First-principles data

| compound | functional | remark | result |
|---|---|---|---|
| P21/m TaS3(10-2) on Pm-3m HfRu(100) | r2SCAN+rVV10 | - | work of separation 3.53 J/m²; shortest nearest-neighbor distance across the interface 2.53 Å; ΔΦ (TaS3 relative to HfRu) 1.10 eV |
| Sr2NBr(10-14)/Pb2O3(10-1) junction | r2SCAN+rVV10 | - | work of separation 1.31 J/m²; shortest nearest-neighbor distance across the interface 1.48 Å; interfacial dipole shift -1.68 eV |
| InAs(100)/CaGa2As2(11-20) junction | r2SCAN+rVV10 | - | work of separation 0.867 J/m²; shortest nearest-neighbor distance across the interface 2.60 Å; interfacial dipole shift 0.415 eV |
| TiN(001) on ZrC(001) (rock salt structure) | r2SCAN+rVV10 | - | work of separation 1.41 J/m²; min(W_sep, 2γ_metal) 1.41 J/m²; equilibrium contact angle 102 °; interfacial distance 2.50 Å |
| Pm-3m NiAl(110) on Pm-3m ScRh3(110) | r2SCAN+rVV10 | - | work of separation 4.18 J/m²; shortest nearest-neighbor distance across the interface 2.56 Å; ΔΦ (NiAl relative to ScRh3) 0.344 eV |
| PbSe(100)/PbZrO3(001) junction | r2SCAN+rVV10 | - | work of separation 1.15 J/m²; shortest nearest-neighbor distance across the interface 2.62 Å; interfacial dipole shift 0.530 eV |
| Cu2GeS3(010)/Cu3VS4(110) junction | r2SCAN+rVV10 | - | work of separation 0.782 J/m²; shortest nearest-neighbor distance across the interface 2.16 Å; interfacial dipole shift 0.414 eV |
| LaAsTe(101)/NaBr(100) junction | r2SCAN+rVV10 | - | work of separation 0.368 J/m²; shortest nearest-neighbor distance across the interface 3.10 Å; interfacial dipole shift 0.455 eV |
| TaN(10-11) (P-6m2)/hexagonal NbN(10-11) junction, coincidence cell 2 | r2SCAN+rVV10 | - | work of separation 5.72 J/m²; shortest nearest-neighbor distance across the interface 2.21 Å; ΔΦ (TaN relative to NbN) 0.598 eV |
| ZrOS(100)/CaS(100) junction | r2SCAN+rVV10 | - | work of separation 1.38 J/m²; shortest nearest-neighbor distance across the interface 2.41 Å; interfacial dipole shift -0.0580 eV |
| Cd(0001) on TiAl-ended Ti3AlN(111) (antiperovskite structure) | r2SCAN+rVV10 | - | work of separation 2.34 J/m²; min(W_sep, 2γ_metal) 0.919 J/m²; equilibrium contact angle 0 °; interfacial distance 2.30 Å |
| Ti2GaN(0001)/MgSiAs2(110) junction, coincidence cell 2 | r2SCAN+rVV10 | this method failed a lab check: work of separation | work of separation 2.99 J/m² |
| MnSb(10-10)/ZrGeTe4(010) junction | r2SCAN+rVV10 | this method failed a lab check: work of separation | work of separation 0.451 J/m² |
| Fm-3m Na2S(111) on R-3m NaLuS2(0001) | r2SCAN+rVV10 | - | work of separation 0.634 J/m²; shortest nearest-neighbor distance across the interface 2.66 Å; interfacial dipole shift 1.11 eV |
| DyH2(111)/AgGaTe2(101) junction | r2SCAN+rVV10 | this method failed a lab check: work of separation | work of separation 1.20 J/m² |
| Ag2F(10-10)/WC(10-10) junction | r2SCAN+rVV10 | - | work of separation 1.68 J/m²; shortest nearest-neighbor distance across the interface 2.32 Å; ΔΦ (Ag2F relative to WC) -0.429 eV |
| La2Hf2O7(110)/MgF2(100) junction | r2SCAN+rVV10 | - | work of separation 0.580 J/m²; shortest nearest-neighbor distance across the interface 1.98 Å; interfacial dipole shift -0.721 eV |
| interface between In(101) and Ta-terminated tungsten carbide-structured TaN(10−12) | r2SCAN+rVV10 | - | work of separation 2.77 J/m²; min(W_sep, 2γ_metal) 1.03 J/m²; equilibrium contact angle 0 °; interfacial distance 2.08 Å |
| P42/mnm GeO2(110) on P42/nmc HfO2(100) | r2SCAN+rVV10 | - | work of separation 1.23 J/m²; shortest nearest-neighbor distance across the interface 1.75 Å; interfacial dipole shift 1.88 eV |
| V3B2(100)/LaMg(110) junction | r2SCAN+rVV10 | - | work of separation 3.19 J/m²; shortest nearest-neighbor distance across the interface 2.57 Å; ΔΦ (V3B2 relative to LaMg) 0.782 eV |
| cubic ZrO2(111)/4H SiC(0001)A junction | r2SCAN+rVV10 | - | work of separation 3.39 J/m²; shortest nearest-neighbor distance across the interface 1.69 Å; interfacial dipole shift 1.63 eV |
| ScAs(100)/HgF2(100) junction | r2SCAN+rVV10 | this method failed a lab check: work of separation | work of separation 2.94 J/m² |
| Fm-3m Au(110) on R-3m RbErS2(10-14), fit 3 | r2SCAN+rVV10 | this method failed a lab check: work of separation | work of separation 0.879 J/m² |
| R-3m Ca2AsI(0001) on P63/mmc WS2(0001) | r2SCAN+rVV10 | - | work of separation 0.165 J/m²; shortest nearest-neighbor distance across the interface 3.69 Å; interfacial dipole shift -0.130 eV |